DFT results

crystal  space group  functional  specific heat at constant volume at 298 K [J/g·K]
BaAgAuSiTe4  C2  r²SCAN+rVV10  0.195
orthorhombic Ba(SCN)Cl·H$_2$O  Pnma, orthorhombic  r²SCAN+rVV10  0.574
monoclinic Li$_3$(TeO$_3$)(OH)  P2$_1$/m, monoclinic  r²SCAN+rVV10  0.736
monoclinic MnP$_2$O$_6$  C2/c, monoclinic  r²SCAN+U  0.670
CaZrV2O8  I-4m2  r²SCAN  0.607
ZrNbO4F  P2221  r²SCAN  0.503
cubic perovskite CsMnF$_3$  -  r²SCAN+U  0.469
tetragonal Na$_6$CdO$_4$  P4$_2$/nmc, tetragonal  r²SCAN  0.765